First-principles data

formula & method & lowest elastic wave velocity along any direction [km s⁻¹] \\
\hline
LiNbO3-type lithium tantalate & DFT-r2SCAN & 3.41 \\